First-principles data

compound; system; theory; remark; result
H interstitial in amorphous Ga-Zn-O (Ga:Zn = 1:2); number of atoms: 156, sample index: 4, Fermi level: CBM, reference: ½H2; r2SCAN; "a learned potential made the glass; not checked against measurements"; "formation energy of the most favorable site in the +1 charge state -0.97 eV; formation energy at the most stable site in charge state -1 (hydride only at charge -1) 0.43 eV"
bare W(110); reaction SiMe3Cl → SiMe3* + Cl* (SiMe3Cl = chlorotrimethylsilane), 1.13 nm² cell; r²SCAN+rVV10; -; "Si–Cl separation at the saddle point for the bond that breaks 2.48 Å; minimum possible magnitude of the transition state's imaginary frequency 164 1/cm"